{"formula": "stack of pseudomorphic Si0.75Ge0.25 on Si(001)", "case": "int. 2", "xc": "hybrid DFT (HSE06)", "remark": "this method missed its lab check", "valence band offset (VBM of Si0.75Ge0.25 less that of Si) [eV]": 0.26}
{"formula": "gaseous BClI2", "case": "name: chlorodiiodoborane", "xc": "binary-encounter-Bethe (BEB) theory on Hartree-Fock orbitals with an ωB97M-V threshold", "remark": "not checked against measurements", "electron-impact ionisation rate coefficient for Maxwellian electrons at kT = 2 eV [m³/s]": 5.8e-16, "electron-impact ionisation rate coefficient for Maxwellian electrons at kT = 3 eV [m³/s]": 4.5e-15, "electron-impact ionisation rate coefficient for Maxwellian electrons at kT = 5 eV [m³/s]": 2.6e-14, "electron-impact ionisation rate coefficient for Maxwellian electrons at kT = 10 eV [m³/s]": 1.2e-13}
{"formula": "amorphous In-Ga-Zn oxide (In:Ga:Zn = 4:2:3)", "case": "Ga atom (bonded to 5 O at 1.90 to 2.01 Å), defect-free, quenched sample 1", "xc": "r2SCAN with semicore states", "remark": "such values missed their lab check; a learned potential made the glass", "C_Q(⁷¹Ga) [MHz]": 23.0}
{"formula": "single phosphorus solute atom on a substitutional site 2.1 Å below the (111) surface of copper", "xc": "RPBE on rescaled rev-vdW-DF2 geometries", "remark": "the same calculation in rev-vdW-DF2 missed its lab check on pure metals", "substitution energy of P for Cu (P referenced to gas-phase PH3 minus 3/2 H2, Cu to solid Cu) [eV]": 0.34, "ΔE_seg (this site minus the equivalent site at 4.1 Å depth) [eV]": 0.01}
{"formula": "monoclinic ZrO2", "sg": "P21/c", "case": "F on O's site next to N on O's site, charge 0, on the O site with 3 Zr at 2.05 to 2.16 Å and the O site with 4 Zr at 2.15 to 2.27 Å, atom: Zr with 5 O at 2.06 to 2.26 Å, 1 N at 2.12 Å and 1 F at 2.32 Å, 2.1 Å from the defect", "xc": "DFT (r2SCAN)", "ground-state Bader charge of Zr [e]": 2.60, "change in Zr Bader charge relative to the perfect crystal [e]": -0.06}
{"formula": "gas-phase reaction GeH3Cl → GeH2Cl + H", "xc": "a collision-limit estimate on CCSD(T)//PBE0-D3(BJ)", "remark": "not checked against measurements", "log10 of an upper bound on the high-pressure rate constant in s⁻¹ at 200 °C": -21.6, "log10 of an upper bound on the high-pressure rate constant in s⁻¹ at 300 °C": -14.8, "log10 of an upper bound on the high-pressure rate constant in s⁻¹ at 400 °C": -10.0}
{"formula": "Si (Fd-3m) with N on 3.12% of the Si sites (1.5×10²¹ cm⁻³)", "case": "periodic array of neutral dopants, at the undoped r2SCAN lattice, site symmetry 3m, no spin-orbit coupling", "xc": "HSE06 on r2SCAN geometries", "remark": "not checked against measurements; another form is close in energy, and other methods may prefer it", "CBM weight on N [%]": 5.6, "CB edge exchange splitting (minority spin minus majority spin) [eV]": -0.285}
{"formula": "Sn4Rh", "sg": "I41/acd, no. 142", "case": "r2SCAN-optimized geometry", "xc": "r2SCAN + Boltzmann transport with a constant relaxation time", "remark": "this method missed its lab check on Hall coefficients for a constant mean free path; a component's sign depends on the scattering that is assumed", "low-field ordinary Hall constant at 295 K for a field applied along the a direction (positive if hole-like) [×10⁻¹⁰ m³/C]": 5.89, "low-field ordinary RH (295 K, H ∥ c) [×10⁻¹⁰ m³/C]": 1.16, "295 K ordinary Hall coeff. (low field, avg. over directions, − for electrons, + for holes) [×10⁻¹⁰ m³/C]": 4.32}